harmonic transition-state theory on RPBE//rev-vdW-DF2 gives the reaction Mo(PhEt)* → Mo* + PhEt* on Mo(321) (PhEt: ethylbenzene) (remark: an adsorbate's ring lies on the surface, and has nearly left its metal; the barrier may be too low, as DFT didn't follow the whole path) a log10(k1/s⁻¹), forward step, T = 200 °C of 4.8, a log10(k1/s⁻¹), forward step, T = 300 °C of 6.3 and a log10(k1/s⁻¹), forward step, T = 400 °C of 7.4.

HSE06 on r²SCAN geometries gives an O atom (bonded to 4 Zn; 3.36 Å from the defect) at an O vacancy (charge +2; the missing O was bonded to 1 In and 3 Zn; nearest metals Zn at 2.4 Å, Zn at 2.5 Å, Zn at 2.7 Å, Zn at 3.1 Å and In at 3.1 Å) in a-In-Zn-O (cation ratio In:Zn = 1:5) (remark: such values missed their lab check; a learned potential made the glass; includes a lasting rearrangement of the glass; the sign means little, as η is near 1) a ¹⁷O QCC (C_Q) of -2.69 MHz.